## β-Zn2P2O7 in C2/m, electron carriers
r2SCAN with spin–orbit coupling results
Seebeck coefficient at 900 K (doping 1e+18 per cm³): -530 μV/K
Seebeck coefficient at 900 K (doping 1e+19 per cm³): -333 μV/K
Seebeck coefficient at 900 K (doping 1e+20 per cm³): -152 μV/K

## Ag2InF6 in P42/mnm
r²SCAN results
volume: 15.1 Å³/atom